Simulation summary

Q: What does AM05 give for substitutional bismuth on the antimony site (BiSb) in Al5NAs3Sb (P1) (1 out of 4) (remark: doubtful: it includes the strain energy of another functional's geometry)?
A: The substitution energy is 0.63 eV.

Task: estimate the r²SCAN result for the (010) surface of Ga2BiSbO8 (Cmmm) (10.0 Å film).
Answer: ⟨d_NN⟩ 1.968 Å, distance between the top and bottom atomic planes of the slab 9.337 Å and shortest interatomic distance 1.906 Å

Q: What does PBEsol+D3 give for the (010) surface of PbK2SeTe (P21/m) (13.5 Å slab) (remark: doubtful: it includes the strain energy of another functional's geometry)?
A: The E_surf is 0.33 J/m^2.

Task: estimate the PET-OMat-S (machine-learned potential) result for the (110) surface of Sn3Te (P4/mmm) (6.1 Å slab).
Answer: E_surf 0.16 J/m^2

Task: estimate the HISS result for the (11-20) surface of SnCdS2 (P63mc) (9.9 Å slab).
Answer: calculated bandgap energy 2.38 eV

Task: estimate the r²SCAN result for a neutral indium vacancy defect (VIn) (next to 12 Rh) in In3Rh7 (P-1) (simulation box of 30 atoms).
Answer: density of states N(E) averaged over approximately E_F ± 0.4 eV 1.100 states/eV per atom

Q: What does HSE06+BSE give for the (001) surface of AuCsTe (Pmma) (7.3 Å slab)?
A: The exciton binding energy (lowest direct state) is 0.951 eV.

Q: What does DFT-LDA give for TiBrClI (P21/m) (remark: doubtful: it includes the strain energy of another functional's geometry)?
A: The formation enthalpy is -1.79 eV atom⁻¹.

Task: estimate the PET-OMAD-S (machine-learned potential) result for Al4RhLa2Ge2 (I4/mmm).
Answer: Hill-averaged shear modulus G_H 35.19 GPa, Hill Young's modulus E_H 92.31 GPa, C11 145.8 GPa, C12 54.72 GPa, C13 47.16 GPa and C33 145.8 GPa

Q: What does r²SCAN give for AlHf2Si2 (Immm)?
A: The density of states N(E) averaged over approximately E_F ± 0.2 eV is 0.388 states/eV per atom.

Q: What does r²SCAN give for the (100) surface of FeSc5 (C2/m) (10.2 Å slab)?
A: The density of states N(E) averaged over approximately E_F ± 0.2 eV is 1.103 states/eV per atom.

Q: What does HISS give for the (001) surface of Ga2Os (Fddd) (4.3 Å slab) (remark: doubtful: it includes the strain energy of another functional's geometry)?
A: The E_surf is 2.19 J/m^2.

Task: estimate the vdW-DF3-opt2 result for the (11-20) surface of GaSc4C2Sb (P-6m2) (6.6 Å slab) (remark: doubtful: it includes the strain energy of another functional's geometry).
Answer: E_surf 1.49 J/m^2

Q: What does BEEF-vdW give for TaRhO4 (P2/c)?
A: The hole effective mass (harmonic mean over directions) is 1.612 mₑ.

Q: What does HSE give for α-GeSe (Pnma)?
A: The calculated bandgap energy is 1.40 eV.
Experimentally, it has a band gap of 1.1 eV (orthorhombic distorted rocksalt).

Task: estimate the GGA-PBEsol result for substitutional indium on the cadmium site (InCd) (site 2 of 3) in cadmium(II) oxide (R3m) (1 out of 21).
Answer: calculated E_LUMO − E_HOMO 0.000 eV

Task: estimate the GGA-PBEsol result for neutral antisite niobium on the germanium sublattice (NbGe) in Nb2Ti3Ge3 (P63/mcm) (simulation box of 32 atoms).
Answer: density of states N(E) averaged over approximately E_F ± 0.4 eV 0.767 states/eV per atom

Task: estimate the r²SCAN result for the (11-20) surface of Cu2MgBa (R-3m) (6.8 Å slab).
Answer: work function 2.90 eV

Q: What does GGA-PBEsol give for Au2ZnAl2 (Pmmn)?
A: The cell volume per atom is 17.0 Å³/atom.

Task: estimate the r2SCAN+SOC result for the (110) surface of MgHfZrPd (P4mm) (13.8 Å film).
Answer: density of states N(E) averaged over approximately E_F ± 0.2 eV 0.756 states/eV per atom

Task: estimate the vdW-DF3-opt1 result for the (110) surface of NiCoAs (F-43m) (9.5 Å slab).
Answer: work function 4.95 eV

Q: What does r²SCAN give for the (11-20) surface of NiPtCo4 (P6/mmm) (4.0 Å slab)?
A: The ⟨d_NN⟩ is 2.369 Å, the distance between the top and bottom atomic planes of the slab is 2.059 Å and the shortest interatomic distance is 2.311 Å.

Q: What does optPBE-vdW give for a neutral boron interstitial defect (B_{i}) in Cu4Sc2YMg (R-3m) (32-atom cell, chemical potentials of the pure elements) (remark: doubtful: it includes the strain energy of another functional's geometry)?
A: The ΔE_f is 0.94 eV.

Q: What does HSE06@PBE give for LaCO (C2/m)?
A: The calculated width of the largest electronic gap close to E_F is 4.612 eV and the calculated E_LUMO − E_HOMO is 4.612 eV.